Calculations on orthorhombic Ti6AgIn5 [Cmmm, #65] with r²SCAN yield a resistivity times mean free path along worst axis of 81.7 ×10⁻¹⁶ Ω m².

With r²SCAN, we obtain for Ti3NbAl2C2 [P3m1] a resistivity times mean free path along worst axis of 47.0 ×10⁻¹⁶ Ω m².

With r²SCAN, we obtain for Sr2Pd4Ga3Si [P-4m2] a resistivity times mean free path along worst axis of 30.2 ×10⁻¹⁶ Ω m².

With r²SCAN, we obtain for monoclinic FeCo5 [C2/m, #12] a resistivity times mean free path along worst axis of 7.49 ×10⁻¹⁶ Ω m² and a spin polarisation of current of 62 %.

With r²SCAN, we obtain for monoclinic MnNiSi [P21/m, #11] a resistivity times mean free path along worst axis of 33.2 ×10⁻¹⁶ Ω m² and a spin polarisation of current of 55 %.

With r²SCAN, we obtain for ZrVIr [Amm2] a resistivity times mean free path along worst axis of 31.4 ×10⁻¹⁶ Ω m².

With r2SCAN+rVV10, we obtain for monoclinic Y6Te3SeS2 [C2/m, #12] a resistivity times mean free path along worst axis of 134 ×10⁻¹⁶ Ω m².

Calculations on zeta-V4C3 with r²SCAN yield a resistivity times mean free path along worst axis of 25.4 ×10⁻¹⁶ Ω m².

With r²SCAN, we obtain for tetragonal Hf3TiZn2 [P4/mmm, #123] a resistivity times mean free path along worst axis of 42.5 ×10⁻¹⁶ Ω m².

Calculations on orthorhombic Sr3Pt4As4 [Immm, #71] with r²SCAN yield a resistivity times mean free path along worst axis of 52.3 ×10⁻¹⁶ Ω m².

With r²SCAN, we obtain for MgAu4Zn2 [I4/mmm] a resistivity times mean free path along worst axis of 14.4 ×10⁻¹⁶ Ω m².

With r²SCAN, we obtain for Pd5Pt4In4 [I4/m] a resistivity times mean free path along worst axis of 16.1 ×10⁻¹⁶ Ω m².

With r²SCAN, we obtain for orthorhombic Zr5Si2Se2 [Cmce, #64] a resistivity times mean free path along worst axis of 57.4 ×10⁻¹⁶ Ω m².

With r²SCAN, we obtain for CdPdRh2O6 [Cmmm] a resistivity times mean free path along worst axis of 54.5 ×10⁻¹⁶ Ω m² and a spin polarisation of current of -23 %.

Calculations on Mg4Au3Sn [R-3m] with r²SCAN yield a resistivity times mean free path along worst axis of 11.3 ×10⁻¹⁶ Ω m².

Calculations on Y2CoIrSi4 [Amm2] with r²SCAN yield a resistivity times mean free path along worst axis of 40.1 ×10⁻¹⁶ Ω m².

Calculations on rhombohedral V6Mn7 [R-3m, #166] with r²SCAN yield a resistivity times mean free path along worst axis of 24.0 ×10⁻¹⁶ Ω m² and a spin polarisation of current of 16 %.

Calculations on Ca2Mg2Al15 [R-3m] with r²SCAN yield a resistivity times mean free path along worst axis of 14.6 ×10⁻¹⁶ Ω m².

With r²SCAN, we obtain for tetragonal MgHfZn2 [P4/mmm, #123] a resistivity times mean free path along worst axis of 12.6 ×10⁻¹⁶ Ω m².

Calculations on rhombohedral In2BiTe [R-3m, #166] with r2SCAN+rVV10 yield a resistivity times mean free path along worst axis of 18.1 ×10⁻¹⁶ Ω m².

With r²SCAN, we obtain for Ba2Ni9B6 [R-3c] a resistivity times mean free path along worst axis of 28.5 ×10⁻¹⁶ Ω m².

Calculations on tetragonal ZrPd4In3 [P4/mmm, #123] with r²SCAN yield a resistivity times mean free path along worst axis of 13.8 ×10⁻¹⁶ Ω m².

Calculations on orthorhombic CePtZn [Pnma, #62] with r²SCAN yield a resistivity times mean free path along worst axis of 24.8 ×10⁻¹⁶ Ω m² and a spin polarisation of current of -36 %.

With r²SCAN, we obtain for hexagonal Hf2CTe [P63/mmc, #194] a resistivity times mean free path along worst axis of 44.9 ×10⁻¹⁶ Ω m².